Cs2NaZnF6 (space group Fm-3m), at 4 GPa
functional: DFT-HSE06
remark: without LO-TO splitting
highest Γ-point phonon frequency: 428 cm^-1

hexagonal Zr₂Te (space group P6₃/mmc), on the lattice of Zr2Se
functional: DFT-r2SCAN
remark: without LO-TO splitting
highest Γ-point phonon frequency: 286 cm^-1

orthorhombic Pd₃Cu₅ (space group Cmmm), +2.4% uniaxial strain along [001]
functional: MEAM (force field)
remark: without LO-TO splitting
highest Γ-point phonon frequency: 205 cm^-1

rhombohedral V₅Si (space group R-3m), on the lattice of Ti5Si
functional: HISS
remark: doubtful: a control may not isolate what it is meant to, or may not be quite as described; without LO-TO splitting
highest Γ-point phonon frequency: 366 cm^-1